Computed values

[ωB97X-D3(BJ)] the gas-phase reaction Ru(cyclo[CHCHCHCHN])(EtCp) + Si(CH3)(OSiH3)3 → Ru(cyclo[CHCHCHCHN])(CH3) + Si(OSiH3)3(cyclo[C(CH2CH3)CHCHCHCH]), second reactant: a molecular model of a methyl; surface modeled: a low-k organosilicate: distance between the Ru and C atoms of the reacting bond in the first reactant = 2.16 angstrom, BO_Mayer(Ru–C) of the reacting bond in reactant 1 = 2.51, first reactant's Hirshfeld charge on ruthenium = 0.31 e, Si–C interatomic distance for the bond undergoing reaction in the second reactant = 1.84 angstrom, Mayer bond order of the second reactant's reacting silicon–carbon bond = 1.22, Hirshfeld atomic charge of Si at the reaction center in reactant 2 = 0.57 e
[ωB97X-D3(BJ)] product complex of the gas-phase protolysis Ru(dmpd)2 + HI → Ru(dmpd)I + Hdmpd, singlet; Hdmpd: 2,4-dimethyl-1,3-pentadiene, dmpd: 2,4-dimethylpentadienyl: r(Ru–C) of the scissile bond = 2.16 angstrom, ruthenium-carbon bond order from Mayer analysis for the bond that the reaction breaks = 2.26, r(H–I) of the scissile bond = 2.90 angstrom, hydrogen-iodine bond order from Mayer analysis for the bond that the reaction breaks = 0.00, r(Ru–I) for the bond made in the reaction = 2.68 angstrom, Mayer bond index of the Ru-I bond that the reaction creates = 0.90